DFT results

SiF$_2$-Si + NH$_2$O⁻ reaction in water (Si–Si cleavage, (100)-like edge of the H-capped Si10 cage), 3 further explicit waters, etchant at 1 mol/L, associative path | ωB97M-V/SMD//B3LYP-D4 (remark: this method missed its lab check) | gas-phase electronic part of the Gibbs energy barrier at 25 °C 31.6 kJ/mol | continuum solvation part of the Gibbs energy barrier at 25 °C -2.4 kJ/mol | zero-point part of the Gibbs energy barrier at 25 °C -0.5 kJ/mol | thermal enthalpy part of the Gibbs energy barrier at 25 °C -2.0 kJ/mol | entropic (-TΔS) part of the Gibbs energy barrier at 25 °C 4.9 kJ/mol
aqueous-phase oxidation of GeH$_2$(OH)-SeGeH$_3$ (a model cluster for GeSe) with H$_2$O$_2$ at the Ge-Se bond, 3 further explicit waters, etchant at 1 mol/L, multistep oxidation | ωB97M-V/SMD//B3LYP-D4 (remark: this method missed its lab check; B3LYP-D4 and ωB97M-V disagree, so the saddle may be misplaced; probably too high, as this functional overestimates saddles with a long O-O bond) | gas-phase electronic part of the Gibbs energy barrier at 25 °C 33.3 kJ/mol | continuum solvation part of the Gibbs energy barrier at 25 °C 59.3 kJ/mol | zero-point part of the Gibbs energy barrier at 25 °C -2.7 kJ/mol | thermal enthalpy part of the Gibbs energy barrier at 25 °C 0.6 kJ/mol | entropic (-TΔS) part of the Gibbs energy barrier at 25 °C 52.5 kJ/mol
the aqueous oxidation of the Si-Ge bond of SiH(OH)2-GeH3 (a cluster model of SiGe) by H2O2 with HCl, 3 further explicit waters, etchant at 1 mol/L, its parts already together, multistep oxidation | ωB97M-V/SMD//B3LYP-D4 (remark: this method missed its lab check; ωB97M-V's barriers for Ge and SiGe are far above those from measured etch rates) | gas-phase electronic part of the Gibbs energy barrier at 25 °C 11.4 kJ/mol | continuum solvation part of the Gibbs energy barrier at 25 °C 21.9 kJ/mol | zero-point part of the Gibbs energy barrier at 25 °C -0.2 kJ/mol | thermal enthalpy part of the Gibbs energy barrier at 25 °C -1.1 kJ/mol | entropic (-TΔS) part of the Gibbs energy barrier at 25 °C 54.5 kJ/mol
the aqueous cleavage of the Si-Ge bond of Si(GeH3)(OH)F-GeH3 (a cluster model of SiGe) by HF, 3 further explicit waters, etchant at 1 mol/L, associative path | ωB97M-V/SMD//B3LYP-D4 (remark: this method missed its lab check; ωB97M-V's barriers for Ge and SiGe are far above those from measured etch rates) | gas-phase electronic part of the Gibbs energy barrier at 25 °C 94.5 kJ/mol | continuum solvation part of the Gibbs energy barrier at 25 °C -86.8 kJ/mol | zero-point part of the Gibbs energy barrier at 25 °C 3.0 kJ/mol | thermal enthalpy part of the Gibbs energy barrier at 25 °C 2.3 kJ/mol | entropic (-TΔS) part of the Gibbs energy barrier at 25 °C 44.0 kJ/mol